First-principles data

| formula | case | method | remark | result |
|---|---|---|---|---|
| asymmetric 40.5° grain boundary (5 -14 3)/(-5 -13 6) (Σ23) in CsCl-type RhAl | - | r²SCAN + Landauer transport | this method missed its lab check on pure metals' clean boundaries; a form of nearly equal energy has another resistance; may not be converged | areal resistance 3.53 fΩ m²; electron reflection coefficient R (mean), (5 -14 3) side incidence 61.3 %; electron reflection coefficient R (mean), (-5 -13 6) side incidence 60.1 %; Landauer conductance per unit area 0.1719 ×10¹⁵ S/m² |
| the gas-phase reaction WBr5 + H2 → WHBr4 + HBr | - | transition-state theory on PBE0-D3(BJ)//ωB97M-V | not checked against measurements; spin-orbit coupling is treated only roughly | log10(k_obs/s⁻¹) under pseudo-first-order conditions, 100 Pa co-reactant, 200 °C -5.1; log10(k_obs/s⁻¹) under pseudo-first-order conditions, 100 Pa co-reactant, 300 °C -3.6; log10(k_obs/s⁻¹) under pseudo-first-order conditions, 100 Pa co-reactant, 400 °C -2.5 |
| a-In–Ga–Zn–O with cation ratio In:Ga:Zn = 1:3:2 | In atom (bonded to 4 O and 1 H; to 5 O without the defect; 2.07 Å from the defect) at an O vacancy holding one H (charge +1; as H on metal; the missing O was bonded to 1 In, 1 Ga and 1 Zn; nearest metals Zn at 1.8 Å, In at 2.2 Å, Ga at 2.7 Å, Zn at 3.3 Å and Zn at 3.7 Å) | r2SCAN | such values missed their lab check, which had only other elements; a learned potential made the glass; the sign means little, as η is near 1 | ¹¹⁵In NQCC (C_Q) -272 MHz; η_Q 0.99 |
| a-In–Ga–Zn–O with cation ratio In:Ga:Zn = 1:1:2 | O atom (bonded to 2 Ga and 1 Zn; 3.74 Å from the defect) at interstitial H (charge -1; as H on metal; nearest metals Ga at 1.7 Å, In at 1.9 Å, Zn at 2.7 Å, In at 3.1 Å and Zn at 3.2 Å) | r2SCAN | not checked against measurements; a learned potential made the glass; usually not the lowest form at this charge; without the cell's charged background, about 0.2 eV higher per unit of positive charge; with the core hole its sign may differ | initial-state contribution to the O 1s binding energy shift from the average over O atoms in the defect-free film -0.07 eV; initial-state ΔBE(O 1s) vs. the same atom without the defect 0.08 eV |
| aqueous oxidation of the Si-Si bond of Si(SiH3)(CH3)(OH)-SiH3 (a cluster model of silicon with carbon) by peracetic acid | stepwise oxidation mechanism, 3 additional explicit waters, etchant concentration 1 mol/L | PBE0-D3(BJ)/SMD//B3LYP-D4 | this method missed its lab check | ΔG‡ at 25 °C (maximum rise in G from the reactants or any prior minimum) 100.7 kJ/mol; log10 of the per-bond transition state theory rate in s⁻¹ at 25 °C in 1 M etchant -4.9 |
| the third transition state in the aqueous cleavage of the Si-Si bond of Si(SiH3)F2-SiH3 (a cluster model of silicon) by water (helped by ethylenediamine) | 3 further explicit waters, etchant at 1 mol/L, associative path; at this point: Si-Si breaks | ωB97M-V/SMD//B3LYP-D4 | - | Si-Si Wiberg bond order (bond to the leaving group) 0.38; net atomic charge of the silicon centre from intrinsic atomic orbitals 1.47 e; charge of the departing Si atom in the intrinsic atomic orbital basis -0.14 e |
| elementary step CH2CH* + O* → CH2C* + OH* on Mo(111) | - | r²SCAN+rVV10//rev-vdW-DF2 | the same calculation in rev-vdW-DF2 missed its lab check | energy barrier measured from the isolated adsorbed reactants 0.91 eV |
| clean ruthenium (0001) surface | reaction Ru(cymene)(chd) → Ru(cymene)* + chd* (Ru(cymene)(chd) = (1,3-cyclohexadiene)(p-cymene)ruthenium) at a full inhibitor layer of acetylacetone (enol) (bound by Hacac → C5H7O2* + ½ H2; 2.5 per nm²), 1.57 nm² surface unit cell, gas-phase pressure of 10 Pa | transition-state theory on optB88-vdW//r²SCAN+rVV10 | not checked against measurements; from a constrained structure, not a true saddle; its electronic state is in doubt; the final products' energy is unknown; the inhibitors move aside, over an unknown barrier; with estimated vibrations | log10 of the net rate per site in s⁻¹ at 150 °C, ignoring competing reactions -30.3; log10 of the net rate per site in s⁻¹ at 250 °C, ignoring competing reactions -25.0; log10 of the net rate per site in s⁻¹ at 350 °C, ignoring competing reactions -21.4 |
| gas-phase reaction Be(OtBu)2 → Be(OtBu) + OtBu | - | PBE0-D3(BJ) | - | d_reactant(Be-O), leaving ligand 1.416 Å; sum of Wiberg-Mayer bond orders to the leaving ligand 0.44; relaxed force constant of the cleaved bond, before cleavage 404 N/m; q_Bader(leaving ligand) in the reactant -0.86 e; vertical bond dissociation energy, electronic energy only 514 kJ/mol |
| perovskite-type SrTiO3 in which zirconium replaces 1 of the titanium atoms in 4 formula units | film orientation: (001), biaxial strain: -1%, SG: P1, axes: pseudocubic, a ≤ b | r²SCAN+rVV10 | not checked against measurements; for one orientation of the dopants; omits the quantum motion that keeps real SrTiO3 non-polar; includes local shifts around the defects | average polar shift of Ti in the a direction 0.005 Å; mean polar off-centring of titanium along the b axis 0.004 Å; mean polar off-centring of titanium along the c axis 0.092 Å |
| amorphous InGaZnO4 of low density (4.75 g/cm³) | O atom (bonded to 2 In, 1 Ga and 1 Zn; 3.13 Å from the defect) at an O vacancy (charge 0; the missing O was bonded to 3 In; nearest metals In at 1.7 Å, In at 1.9 Å, In at 2.0 Å, Zn at 3.1 Å and Zn at 3.4 Å) | LAK on r²SCAN geometries | such values missed their lab check; a learned potential made the glass; the sign means little, as η is near 1 | ¹⁷O quadrupole coupling constant (C_Q) 1.85 MHz |
| complexation reaction [WO2(H3SiO4)(OH)(H2O)2] + H4SiO4 ⇌ [WO2(H3SiO4)2(H2O)2] + H2O in aqueous medium | ligand, in any protonation state: silicate | LC-ωPBE-D3(BJ)/SMD//B3LYP-D4 with no outer waters | not checked against measurements, and ωB97M-V/SMD's mean absolute error on binding constants is 8.1 log units | log K_eq at 25 °C 0.7 |
| gaseous [Li(NMe2)]2 | - | PBE0-D3(BJ) | - | molecular dipole moment 0.01 D; HOMO eigenvalue -4.97 eV; calculated ΔE_HOMO-LUMO 4.38 eV; zero-point correction 429.7 kJ/mol; absolute entropy at 298 K (standard state) 417 J/(mol K); harmonic wavenumber of the most intense infrared absorption 2900 1/cm |
| gaseous MoCl4(OH)⁻ | triplet, anion of: tetrachloro(hydroxo)molybdenum | r²SCAN-D4//ωB97X-D3(BJ) | the singlet is spin-contaminated, so the true gap is probably about twice this | singlet energy relative to the triplet (without ZPE) 0.40 eV |
| As on Ga's site with added H near the interface of Al2O3 on As-terminated In0.5Ga0.5As(001) | 8.3 Å deep in In0.5Ga0.5As, interface 1, top As-terminated In0.5Ga0.5As(001)/Al2O3 interface | HSE06 | one site in one model; the passivant doesn't stay bonded at the defect; not checked against measurements | detachment energy of hydrogen as a free atom, with the charge state staying at +1 2.11 eV; E_b vs. free H atom (E_F = E_V of In0.5Ga0.5As, positive when bound) 1.90 eV; hydrogen binding energy referenced to the isolated atom (Fermi energy at the center of the In0.5Ga0.5As bandgap, positive if favorable) 2.11 eV; H binding energy E_b (free-atom reference, positive if bound, E_F at the In0.5Ga0.5As CBM) 2.03 eV |
| adsorbate-free W(110) | Hf atom (bonded to 4 I, and to 4 W of the surface) of intact adsorbed HfI4, at a coverage of 0.88/nm² | PBEsol ΔSCF on r²SCAN+rVV10 geometries | not checked against measurements; partly dissociated, with a bond stretched by over 18%; less sure for a transition metal in a compound | Hf 4f7/2 BE shift from Hf with 4 bonded I neighbors in HfI4 vapor (WF of the adsorbate-free surface added) -3.11 eV |